formula & system & theory & remark & log10(k_rev/s⁻¹) with zero-point energy correction at 125 °C & log10(k_rev/s⁻¹) with zero-point energy correction at 400 °C \\
\hline
oxygen vacancy (V_O) close to the interface between amorphous SiO₂ and amorphous InGaZnO₄ & 1.2 Å into the amorphous InGaZnO4 from interface 2, total charge +2, reaction: H in the O vacancy + H on a nearby anion → the vacancy + H2 & r2SCAN + transition-state theory with a kT/h prefactor & one path at one site in one model; the bonds that change differ from those named; may include a change elsewhere in the stack; not checked against measurements & 2.2 & 6.8 \\
dangling bond on an N atom bonded to two Si atoms close to the interface of nitrided SiO₂ with Si(110) & 0.3 Å into the amorphous SiO2 from interface 2, total charge +1, reaction: N-H + H in a bond of the channel → bare N + H2 & HISS + transition-state theory with a kT/h prefactor & one path at one site in one model; the atom ends bonded to another, not bare; a route with other bond changes is lower; not checked against measurements & -12.7 & -2.0 \\